Crystal, Symmetry, Case, Theory, Remark, Apparent Hall density at T = 295 K based on the magnitude of the average R_H [×10²² cm⁻³], Carrier Hall mobility normalised to a mean free path of 1 nm at 295 K [cm²/Vs]
YPd2Ga, Pnma, "r2SCAN structure, axes c < b < a", LAK + Boltzmann transport with a constant mean free path, the same calculation in r2SCAN missed its lab check, 2.11, 1.78
rock-salt HfN, -, relaxed using the r2SCAN functional, PBEsol + Boltzmann transport with a constant mean free path, the same calculation in r2SCAN missed its lab check, 5.25, 1.81
L12 LuPt3, "Pm-3m, no. 221", relaxed using the r2SCAN functional, LAK + Boltzmann transport with a constant mean free path, the same calculation in r2SCAN missed its lab check, 1.90, 3.17
D03 LaMg3, -, relaxed using the r2SCAN functional, r2SCAN + Boltzmann transport with a constant mean free path, this method missed its lab check, 3.10, 1.15
LiCo6Ge6, P6/mmm, r2SCAN structure, HSE06 + Boltzmann transport with a constant mean free path, the same calculation in r2SCAN missed its lab check; the mean Hall coefficient's sign depends on the scattering that is assumed; so anisotropic that a polycrystal's value can lie far from the mean, 11.8, 0.340
theta-CuAl2, I4/mcm, r2SCAN structure, PBEsol + Boltzmann transport with a constant mean free path, the same calculation in r2SCAN missed its lab check, 10.3, 0.804
1T-NiTe2, P-3m1, r2SCAN structure, PBEsol + Boltzmann transport with a constant mean free path, "the same calculation in r2SCAN missed its lab check; without dispersion, so weakly bound layers or chains may lie too far apart", 4.22, 1.09
LiRh3, "Imm2, no. 44", "structure optimized with r2SCAN, axes chosen so that b > c > a", HSE06 + Boltzmann transport with a constant mean free path, the same calculation in r2SCAN missed its lab check; so anisotropic that a polycrystal's value can lie far from the mean, 6.94, 1.36
half-Heusler CaAuBi, -, relaxed using the r2SCAN functional, r2SCAN + spin-orbit coupling + Boltzmann transport with a constant mean free path, "the same calculation in r2SCAN missed its lab check; without dispersion, so weakly bound layers or chains may lie too far apart", 0.0828, 8.49
orthorhombic MoGe2, -, "r²SCAN meta-GGA geometry, axes labelled c, a, b from longest to shortest", r2SCAN + spin-orbit coupling + Boltzmann transport with a constant mean free path, the same calculation in r2SCAN missed its lab check, 1.02, 0.600
HfMoSi, Pnma, "r2SCAN structure, axes b < a < c", r2SCAN + Boltzmann transport with a constant mean free path, "this method missed its lab check; the bands' parts of the mean Hall coefficient nearly cancel, so unequal scattering could change even its sign", 6.29, 0.453
YRh3B2, "P6/mmm, no. 191", relaxed using the r2SCAN functional, LAK + Boltzmann transport with a constant mean free path, the same calculation in r2SCAN missed its lab check; so anisotropic that a polycrystal's value can lie far from the mean, 6.14, 0.816